- MgHf2Pt4Zn (R-3m), (10-10) surface, 5.2 Å thick film: PBEsol vacuum work function 4.20 eV
- Au3Cu (Pmmm), (110) surface, 8.1 Å film: MS-PBEl vacuum work function 4.93 eV
- Sr2CoCuP2 (P-6m2), (11-20) surface, 7.8 Å thick film: PBEsol vacuum work function 3.21 eV
- V2Pt3Zn (P4/mmm), (110) surface, 7.7 Å film: SOGGA vacuum work function 4.82 eV
- Au3Ag3Ga (P63/m), (10-10) surface, 13.1 Å thick film: HSE06 vacuum work function 4.55 eV
- LaAuInGa2, (100)-oriented film, approximately 9 Å in thickness, {100}-oriented in the parent tetragonal frame, aluminum in place of the outermost gallium: r2SCAN vacuum work function 4.10 eV
- TiNb2Mo3 (Cmm2), (010) surface, 9.0 Å film: r2SCAN vacuum work function 4.55 eV
- SrMgLaIn, (110) film, about 14 Å thick, with Pb for the outermost In: r2SCAN vacuum work function 3.29 eV
- Y5Au4Al (P4/mmm), (101) surface, 7.0 Å thick film: HSE06 vacuum work function 3.42 eV
- VSe5, molybdenum incorporated on the vanadium sublattice in a sheet, substitution level 1/6: HISS (remark: doubtful: this k-mesh is coarse for a metal) vacuum work function 4.37 eV
- MgSc3In2 (P-3m1), (10-10) surface, 12.9 Å thick film: r2SCAN+D3(BJ) vacuum work function 3.59 eV
- GaAl2PAs2 (Immm), (001) surface, 11.3 Å thick film: r2SCAN+D3(BJ) vacuum work function 4.67 eV
- BaMgCu2 (R-3m), (11-20) surface, 6.8 Å thick film: HSE12s vacuum work function 2.88 eV
- ZrCo2P2 (I4/mmm), (100) surface, 7.3 Å thick film: r2SCAN (remark: doubtful) vacuum work function 4.56 eV
- Y2Pt4InAl, (10-10)-oriented film, approximately 8 Å thick, with Co on the outermost Pt sites: HISS (remark: doubtful) vacuum work function 3.43 eV
- V8Ir (I4/mmm), (110) surface, 18.8 Å film: HSE06 vacuum work function 4.95 eV
- CuAl4 (R-3m), (0001) surface, 11.1 Å thick film: LDA vacuum work function 3.89 eV
- Pd8Al (I4/mmm), (001) surface, 7.7 Å film: SG4 vacuum work function 4.89 eV
- Ag4CuZn5 (P4/mmm), (101) surface, 11.5 Å thick film: HSE06 vacuum work function 4.21 eV
- ScAg2Zn (P4mm), (110) surface, 11.7 Å thick film: PBEsol vacuum work function 4.07 eV
- V5Ru6Zn (Cmmm), (010) surface, 18.9 Å thick film: SG4 vacuum work function 4.76 eV
- La2NiAl4Ge2 (I4/mmm), (100) surface, 6.3 Å thick film: HISS+SOC vacuum work function 3.66 eV
- Mn2Fe3Pd3Ni2 (P4mm), (110) surface, 3.8 Å thick film: HSEsol (remark: not the ground state) vacuum work function 4.49 eV
- HfFeRhAl, (110) film, about 9 Å thick, with In for the outermost Al: r2SCAN (remark: doubtful) vacuum work function 4.24 eV
- vanadium(IV) selenide (VSe2), iodine incorporated on the selenium sublattice in a sheet, I doping level: 12.5%: HLE16 (remark: doubtful) vacuum work function 6.45 eV
- V5Cr (P63/mmc), (10-10) surface, 4.3 Å thick film: HSE12s vacuum work function 4.08 eV
- Hf2TaS3Te3, phosphorus incorporated on the tellurium sublattice (site 2 of 3) in a sheet, substitution level 1/9: PBEsol vacuum work function 4.75 eV
- LaCu2GaGe (P4/nmm), (100) surface, 4.2 Å film: HISS vacuum work function 3.97 eV
- Mg3Ir2Ag, (110) film, about 11 Å thick (on the ordered crystal's own axes): HSE06 vacuum work function 4.32 eV
- MnAg3S4 (I-42m), (100) surface, 14.0 Å thick film: HSE06 vacuum work function 6.12 eV
- Fe3Pt2Ni (P4/mmm), (110) surface, 11.2 Å film: PBEsol vacuum work function 4.99 eV
- Sc2ZnGa, (110)-oriented film, approximately 9 Å thick, with Au on the outermost Ga sites: r2SCAN vacuum work function 3.83 eV